Simulation summary

Task: estimate the DD-r2SCAN result for the point defect Oᵢ in bixbyite yttrium oxide (total spin moment of 1 μB in the -1 charge state and 0 μB in the -2 charge state) (remark: one charge is never the lowest (negative U); the host also self-traps holes; such values missed their lab check).
Answer: vertical photoluminescence energy for hole capture at charge -2 0.97 eV and vertical photoionisation energy for hole release from charge state -1 4.14 eV

Q: What does LAK with a full core hole on r2SCAN geometries give for an O atom (neighbours Ga at 1.90 Å (which has 3 O), In at 2.15 Å (6 O), In at 2.20 Å (5 O); 3.25 Å from the defect) at an O vacancy (charge 0; the missing O was bonded to 2 Ga and 1 Zn; nearest metals Ga at 1.6 Å, Ga at 1.7 Å, Zn at 2.7 Å, Ga at 3.4 Å and Zn at 3.5 Å) in amorphous 2:3:1 indium-gallium-zinc oxide (broadening width 1 eV, energies corrected to reproduce the experimental peak in ZnO) (remark: not checked against measurements; a learned potential made the glass)?
A: The X-ray absorption cross-section σ at O K-edge peak 1 of 3 is 0.91 Mb, the σ_abs at O K-edge peak 2 of 3 is 1.02 Mb and the O K-edge absorption cross section at the 3rd of 3 peaks is 0.42 Mb.

Q: What does ωB97M-V//ωB97X-D3(BJ) give for the protolytic cleavage of a ligand from AlH(CH₃)₂ by (CH₃)₃CNH₂ yielding Al((CH₃)₃CNH)(CH₃)₂ and H₂ in the gas phase?
A: The enthalpy change from reactants to products at 298 K is -84.8 kJ/mol, the reaction free energy ΔG at 100 °C and 1 bar is -62.1 kJ/mol, the reaction free energy ΔG at 200 °C and 1 bar is -56.0 kJ/mol, the reaction free energy ΔG at 300 °C and 1 bar is -50.2 kJ/mol and the reaction free energy ΔG at 400 °C and 1 bar is -44.5 kJ/mol.

Task: estimate the r2SCAN with semicore states result for a Ga atom (bonded to 4 O at 1.80 to 1.88 Å) (the lower in coupling of 2 such) in a-InGaO (In:Ga = 1:5) (sample 7, generated by quenching, no defect introduced) (remark: such values missed their lab check; a learned potential made the glass).
Answer: NQCC C_Q for Ga-71 -21.9 MHz

Task: estimate the r2SCAN molecular dynamics result for the recoil ejection of Cl from the surface of H/Si(110) (initially one H atop each surface Si) with 2.4 × 10¹⁴ cm⁻² of added HCl (Cl coordinated to 1 Si of the surface, topmost atom 1.01 Å higher, Cl kicked straight out along the normal, lateral cell area 1.25 nm², 0 K) (remark: this method missed its lab check on differences between elements' cohesive energies).
Answer: threshold recoil energy 9.07 eV and ratio of threshold recoil energy to frozen-atom removal energy 1.99

Q: What does r2SCAN give for Si on Ag's site in Ag (Fm-3m)?
A: The Bader charge on Si is 0.00 e, the atomic magnetic moment of silicon is 0 μ_B and the closest Si-Ag contact is 2.87 Å.

Task: estimate the HSE06 result for the (Fᵢ + Fᵢ) complex in germanium (Ge) (at the measured lattice, charge 0, C2h symmetry) (remark: the cell may be too small).
Answer: shortest F–Ge bond length at the defect (64-site supercell, single k-point) 1.953 Å and bond length r(F–Ge) (2nd shortest at the defect centre, 64-site simulation cell, one k-point) 1.953 Å

Q: What does RPBE on rescaled r2SCAN geometries give for Pᵢ diffusion in hexagonal tantalum nitride (TaN) (P6̄m2, no. 187) (stable configuration: substitutional P on the N sublattice plus the ejected N atom) (remark: not checked against measurements; the small cell strains the interstitial, raising its energy; the small cell strains the saddle, raising its energy; a lower path may have been missed)?
A: The activation barrier for 3D migration neglecting zero-point vibrational energy is 5.47 eV and the activation energy for three-dimensional migration including r2SCAN zero-point energy is 5.46 eV.

Q: What does r2SCAN+rVV10//rev-vdW-DF2 give for SiH₃N(CH₃)₂(a) → SiH₂N(CH₃)₂(a) + H(a) on Si-terminated t-WSi₂(112) predosed to a coverage of 8.0 Cl atoms/nm² (1.24 nm² surface supercell) (remark: the same calculation in rev-vdW-DF2 missed its lab check on clean surfaces' barriers; the layer has a lower arrangement that the search missed; the surface itself rearranges; may include a further rebuilding of the surface; it binds differently on the clean surface)?
A: The ΔΔE_TS (covered − clean, each vs. gas phase) is 2.20 eV.

Task: estimate the r2SCAN result for the (01-11) surface of SiO2 (P3121) (α-quartz structure, 16.7 Å slab, with a stepped cut in a cell of 7.31 × 9.83 Å at 110°, on one of the slab's two faces, for the Si atom 1.09 Å below the outermost atom) (remark: the slab may have begun to change phase, so it may depend on the thickness; the clean faces are a reconstruction, which may need heat to form; may depend on the slab's thickness; the indices depend on the axes' setting, which may be turned 180° about c from the usual one).
Answer: net Bader charge, the lower of its 2 different values 3.22 e, QTAIM charge (higher of the 2 different values it takes) 3.23 e, distance from silicon to the closest oxygen atom (lesser of 2 distinct values) 1.608 Å and minimum Si–O separation (largest of its 2 different values) 1.621 Å

Task: estimate the PBEsol result for wz-AlN:Ca,Sn with 25% Ca and 25% Sn as percentages of all cation sites (unstressed, disorder represented by a single Al₂₄Ca₁₂Sn₁₂N₄₈ quasirandom cell) (remark: the gap is narrow, which makes responses unsure).
Answer: ε⊥^S (static, E ⊥ c) 11.12 and κ33 (static, fixed strain) 13.13

Task: estimate the TASK on r2SCAN geometries result for GaAs (F-43m) with F on 3.12% of the As sites (6.9×10²⁰ cm⁻³) (neutral dopants in a periodic supercell, undoped r2SCAN lattice parameters, C2v site symmetry, without SOC) (remark: not checked against measurements; other states lie between the host-like edges).
Answer: computed Eg(doped) − Eg(undoped), taken between host-like band edges 0.162 eV

Q: What does r2SCAN give for an O atom (bonded to 2 Ga and 1 Zn; 2.33 Å from the defect) at an O vacancy (charge +2; the missing O was bonded to 3 Ga; nearest metals Ga at 1.7 Å, Ga at 1.9 Å, Ga at 2.5 Å, Ga at 3.3 Å and Zn at 3.3 Å) in a-GaZnO (Ga:Zn = 2:1) (remark: not checked against measurements; a learned potential made the glass; includes a lasting rearrangement of the glass; without the cell's charged background, about 0.2 eV higher per unit of positive charge; with the core hole its sign may differ)?
A: The initial-state O 1s core-level binding energy shift relative to the O average in the defect-free film is -0.16 eV and the initial-state O 1s core-level binding energy shift relative to the same atom in the defect-free structure is 0.14 eV.

Task: estimate the r2SCAN+rVV10//rev-vdW-DF2 result for dissociation of adsorbed SiH₃Cl into SiH₂Cl* and H* on Si-terminated NbSi₂(101̄2) bearing 7.8 CH₃ per nm² (1.53 nm² surface supercell) (remark: the same calculation in rev-vdW-DF2 missed its lab check on clean surfaces' barriers; the surface itself rearranges; the layer rearranges into a higher form than its reference, and a lower one may exist; may include a further rebuilding of the surface; any barrier to entering the layer is left out).
Answer: apparent activation barrier, referenced to the gas-phase reactant -0.38 eV

Task: estimate the HSE06 result for F on O's site next to Y on Zr's site in HfZrO4 (Pc) (polar orthorhombic phase, Hf and Zr in alternate (001) planes, charge -1, spin 1/2, on the O site with 1 Hf and 2 Zr at a mean 2.11 Å, about C1 symmetry, nucleus: Zr with 6 O at 2.11 to 2.40 Å and 1 F at 2.19 Å, with the most spin) (remark: hardly checked against measurements for such a metal; this charge is never the stable one; much of the isotropic part may be the PAW potential's error; the isotropic part is numerically unsure by about 3 MHz; the orbital term is left out, and may be large; the isotropic part lacks core polarization).
Answer: A(⁹¹Zr) principal value (smallest in magnitude) 63.2 MHz, A(⁹¹Zr) principal value (middle in magnitude) 92.0 MHz and largest-magnitude principal value of the ⁹¹Zr hyperfine tensor 115 MHz

Task: estimate the r2SCAN on HSE06 geometries result for the (Sc_Mg + F_O) complex in magnesium oxide (MgO) (charge 0, spin 1, about Cs symmetry, nucleus: O with 5 Mg at 2.02 to 2.14 Å and 1 Sc at 2.19 Å, 2.19 Å from the atom with the most spin, mean of 2 alike) (remark: the ground state is unsure; in a test radical the isotropic part was over 25% off the all-electron value).
Answer: ¹⁷O Fermi contact term -25.1 MHz and ¹⁷O anisotropic HFCC A_aniso (A∥ = A_iso + 2A_aniso) -3.19 MHz